Computed values

- ThB2C in Pmma, spin-orbit: if heavy: the Boltzmann equation for a metal (r²SCAN, scaled by Ziman's formula, with PBEsol's spin-orbit correction) phonon-limited resistivity at 77 K by Ziman's formula in r2SCAN, with any correction for spin-orbit coupling 1.33 μΩ cm
- Ti₂Fe₇Al₂Si (titanium iron aluminum silicide) in Immm, #71: DFT-r2SCAN density 6.77 g/cm³, energy above competing phases 110 meV/atom, cohesive energy 4.74 eV/atom, states at Fermi level 0.18 per eV per atom
- Sr2YN2 in Pmmn: DFT-r2SCAN (remark: the magnetic order is undecided) magnetic moment 0.06 μB/atom
- LiMg₁₁HgAu₅Al₆O₂₄ in P2/m, #10: r²SCAN+rVV10 formation energy -2.55 eV/atom
- Sc-Hf-Ir-Al compound Sc₇HfIr₁₆Al₈ in Fm3̄m, #225: DFT-r2SCAN volume 15.0 Å³/atom
- YSc₂Se₃ (yttrium scandium selenide) in P3̄m1, #164: anisotropic Eliashberg theory in PBEsol superconducting temperature by anisotropic Eliashberg theory 6.7 K
- NaPb₂Zn₂V₃O₁₂ in I4₁/acd, #142: r²SCAN+U density 5.89 g/cm³, energy above competing phases -10 meV/atom
- Sc4Si3 in I-43d: DFT-r2SCAN magnetic moment 0.00 μB/atom
- WMo3Se2S6 in R3m, (0001) surface: r²SCAN+rVV10 surface energy 0.19 J/m2
- LiZn₂AlS₄ (lithium zinc aluminum sulfide) in I4̄, #82: r²SCANh computed band gap 4.16 eV
- Bi2Ti2O7 in P31: r²SCANh, of the electrons alone, at long wavelengths refractive index 2.441, birefringence 0.004
- Ag₂SiO₃ in P2₁2₁2₁, #19, temperature: 300: Boltzmann equation in r²SCAN mean lattice thermal conductivity at 300 K by the Boltzmann equation in r2SCAN 0.95 W/(m K), lattice thermal conductivity in its worst direction at 300 K by the Boltzmann equation in r2SCAN 0.70 W/(m K), ratio of the best direction's lattice thermal conductivity to the worst's at 300 K by the Boltzmann equation in r2SCAN 1.66, mean width of the phonons, as a share of their frequency, in r2SCAN at 300 K 4.7 %, share of the lattice thermal conductivity that is tunnelling between modes in r2SCAN at 300 K 57 %
- NaLa2BiTeSe in P-3m1: rev-vdW-DF2 magnetic moment 0.00 μB/atom
- CuZnVO₄(OH) in P2₁2₁2₁, #19: DFT-r2SCAN (remark: the magnetic order is undecided) largest atomic moment 0.68 μB, magnetisation 0.12 T, lead of parallel spins over the best other order 0.1 meV per magnetic atom
- Hf-Zr-Ti-Pt compound HfZr₂TiPt₄ in Pm, #6: a learned potential, harmonic, on a structure that the potential relaxed and DFT didn't lowest optical phonon at Γ (negative if imaginary) by a learned potential 70 cm⁻¹, highest phonon at Γ without the LO shift by a learned potential 246 cm⁻¹, lowest phonon among the waves that double the cell (negative if imaginary) by a learned potential 33 cm⁻¹, most imaginary phonon (negative, or 0 if there is none) by a learned potential 0 cm⁻¹, top of the phonon spectrum by a learned potential 251 cm⁻¹, mean phonon frequency by a learned potential 138 cm⁻¹
- spinel MgGa₂O₄ in Fd3̄m, #227, temperature: 300: Boltzmann equation in the hybrid HSE06 mean lattice thermal conductivity at 300 K by the Boltzmann equation in HSE06 22.27 W/(m K), lattice thermal conductivity in HSE06 at 300 K in the worst direction 22.3 W/(m K), ratio of the best direction's lattice thermal conductivity to the worst's at 300 K by the Boltzmann equation in HSE06 1.00, mean width of the phonons, as a share of their frequency, at 300 K by the Boltzmann equation in HSE06 1.48 %, share of the lattice thermal conductivity that is tunnelling between modes at 300 K by the Boltzmann equation in HSE06 3.69 % [measured: thermal conductivity 16.26 W/(m K) (spinel, single crystal, 298 K)]